First-principles data

Formula & System & Functional & Remark & Result \\
\hline
amorphous oxide of In and Ga in the atomic ratio 1:1 & O atom (neighbours Ga at 1.84 Å (which has 4 O), Ga at 1.85 Å (4 O), In at 2.10 Å (6 O)), quenched structure 4, no defects, broadening of 1 eV, energy axis shifted so the ZnO peak matches experiment & r2SCAN with a full core hole & such values missed their lab check; a learned potential made the glass & E$_{onset}$ (O K-edge, σ = 0.25 Mb) 532.51 eV; E$_{centroid}$ (O K-edge XAS, 528–548 eV) 538.97 eV; location of the 1st of 3 maxima in the O K-edge absorption cross-section 534.7 eV; O K-edge XAS peak position (peak 2 of 3) 538.5 eV; photon energy at the 3rd of 3 O K-edge absorption maxima 546.8 eV \\
the aqueous cleavage of the Si-O bond of SiF3-OPO(OH)2 (a cluster model of phosphosilicate glass) by HF2⁻ & 3 further explicit waters, etchant at 1 mol/L, associative path & ωB97M-V/C-PCM//B3LYP-D4 & this method missed its lab check & Gibbs free energy of the reactant complex relative to the separated reactants at 25 °C -7.9 kJ mol⁻¹; Gibbs free energy of the first transition state (Si-O bond formation and H transfer) relative to the separated reactants at 25 °C -15.4 kJ mol⁻¹; relative free energy ΔG of the adduct IM1 at 25 °C (separated reactants taken as zero) -41.2 kJ mol⁻¹; G(TS2, 2 H transfers) − G(separated reactants) at 25 °C -31.5 kJ mol⁻¹; Gibbs free energy change from the separated reactants to the second intermediate, an adduct, at 25 °C -30.3 kJ mol⁻¹; G$_{rel}$ of TS3 (forming Si···F bond, 3 H transfers, zero at separated reactants, 25 °C) -28.3 kJ mol⁻¹ \\
2H-MoS$_{2}$ (P63/mmc) with 12.5% of the Mo atoms replaced by V (2.3×10²¹ cm⁻³) & bulk layered material, ordered neutral dopants, lattice constants fixed at pristine r2SCAN+rVV10 values, SOC neglected & TASK on r2SCAN+rVV10 geometries & not checked against measurements & ΔE$_{VBM}$ (doped minus undoped, host cores aligned) 0.272 eV; unfolded spectral weight of the valence band maximum 90 %; V character of the VBM 22 %; conduction-band shift ΔE$_{c}$ relative to the undoped crystal, aligned at the host cores 0.101 eV; CBM spectral weight 94 %; atom-projected weight of V at the conduction band edge E$_{C}$ 12 % \\
amorphous InGaZnO4 (cooled at 270 K/ps) & O atom (bonded to 1 In, 1 Ga and 1 Zn; 3.85 Å from the defect) at interstitial H (charge +1; as a hydroxyl; nearest metals Ga at 2.3 Å, In at 2.5 Å, Ga at 2.5 Å, Zn at 2.6 Å and Ga at 2.7 Å) & r²SCAN & such values missed their lab check; a learned potential made the glass & ¹⁷O quadrupolar coupling constant C_Q 6.18 MHz; quadrupolar asymmetry parameter η$_{Q}$ 0.63 \\
initially bare Mo(110), then modified (added H: 4.8 per nm²) & recoil ejection of Mo from the surface, kick along the outward normal to the Mo atom, which has 10 Mo-Mo and 2 Mo-H bonds to the surface and lies 1.10 Å below the highest atom, 0.84 nm² cell at 0 K, one trajectory after a recoil of 8.122 eV & r2SCAN molecular dynamics & - & atomic-sphere magnetic moment of the Mo at t = 139.39 fs 4.45 Bohr magnetons; atomic-sphere magnetic moment of the Mo at t = 181.19 fs 4.53 Bohr magnetons \\
Cu(acac)2 + O → Cu(CH$_{3}$C(O)CHC(CH$_{2}$)O)(acac) + OH (all species adsorbed on Cu(111)) & acac: acetylacetonate & harmonic transition-state theory on optB88-vdW//rev-vdW-DF2 & the same calculation in rev-vdW-DF2 missed its lab check on barriers; the barrier may be too low, as DFT didn't follow the whole path; a lower minimum lies just before the saddle & log10 of the site-normalized forward rate constant in s⁻¹ at unit coverages, 200 °C 8.5; log10 of the site-normalized forward rate constant in s⁻¹ at unit coverages, 300 °C 9.1; log10 of the site-normalized forward rate constant in s⁻¹ at unit coverages, 400 °C 9.5 \\
the aqueous cleavage of the Si-H bond of Si(SiH3)(OH)2-H (a cluster model of silicon) by HF & 3 further explicit waters, etchant at 1 mol/L, an alternative to the lowest path found, associative path & ωB97M-V/C-PCM//B3LYP-D4 & this method missed its lab check & largest free energy barrier at 25 °C measured from the reactants or any preceding minimum 74.2 kJ mol⁻¹ \\
the gas-phase reaction Ge(iPrCp)2 → Ge(iPrCp) + iPrCp & - & a collision-limit estimate on CCSD(T)//PBE0-D3(BJ) & not checked against measurements & maximum possible log10 k∞ at 200 °C, k∞ in s⁻¹ -8.7; maximum possible log10 k∞ at 300 °C, k∞ in s⁻¹ -3.4; maximum possible log10 k∞ at 400 °C, k∞ in s⁻¹ 0.3 \\
fluorinated wurtzite ZnO(10-10), with 11.9 F per nm² & reaction Zn* + CO(g) → Zn(CO)* at a top Zn atom (originally bonded to 4 F and 1 O), 1.34 nm² cell & ωB97M-V//r2SCAN+rVV10 & not checked against measurements; the surface is metastable, as it has a lower form & ΔE$_{rxn}$ for the ligand-uptake step -0.25 eV \\
gaseous Sn(tBu)(NMe2) & name: (tert-butyl)(dimethylamido)tin & ωB97M-V//ωB97X-D3(BJ) & - & Sn-centred 5p character of the orbital holding the additional electron in the structurally relaxed anion 96 %; RMS radius of the excess-electron orbital in the relaxed anion 2.2 angstrom \\
baddeleyite-type HfO$_{2}$ & $\mathrm{C_{O}}$ defect, at the O site with 3 Hf neighbors (average distance 2.08 Å), spin moment 1 μB in the +5 charge state and 0 μB in the +4 charge state & r²SCAN & it has rearranged away from the named sites; one charge is never the lowest (negative U); the host also self-traps holes; such energies were too low in their lab check & vertical excitation energy from the VBM to the defect level, initial charge state +5 3.47 eV \\
gas-phase reaction Hf(MeCp)(OiPr)3 → Hf(MeCp)(OiPr)2 + OiPr & - & PBE0-D3(BJ) & - & initial-state Hf-O bond length for the ligand that is lost 1.925 angstrom; Wiberg-Mayer bond order to the leaving group (total) 0.98; inverse compliance constant of the breaking bond 350 N/m; Bader charge of the leaving ligand in the reactant -0.66 e; D$_{e}$ to unrelaxed fragments 506 kJ mol⁻¹ \\